Compound & Case & Method & Remark & O K-edge XAS onset shift vs. the same atom in the defect-free structure [eV] & Change in oxygen K-edge X-ray absorption centroid energy from that of the same atom without the defect [eV] \\
\hline
amorphous In-Zn-O with In:Zn = 1:1 & O atom (neighbours In at 2.02 Å (which has 5 O), In at 2.05 Å (5 O), Zn at 2.09 Å (5 O), Zn at 2.33 Å (5 O); 2.54 Å from the defect) at an O vacancy (charge +2; the missing O was bonded to 3 In and 1 Zn; nearest metals Zn at 1.8 Å, In at 2.5 Å, In at 2.7 Å, In at 2.7 Å and Zn at 3.0 Å) & LAK with a full core hole on r²SCAN geometries & such values missed their lab check; a learned potential made the glass; includes a lasting rearrangement of the glass & -0.36 & 0.26 \\
amorphous phase of In-Ga-Zn-O with 2:1:3 cation stoichiometry & O atom (neighbours In at 2.00 Å (which has 6 O), In at 2.10 Å (6 O), In at 2.10 Å (5 O); 3.4 Å from the defect) at an O vacancy (charge 0; the missing O was bonded to 2 In and 2 Zn; nearest metals Zn at 1.6 Å, In at 1.7 Å, In at 2.4 Å, Zn at 2.4 Å and Zn at 3.7 Å) & r²SCAN with half a core hole & such values missed their lab check; a learned potential made the glass & -0.38 & 0.07 \\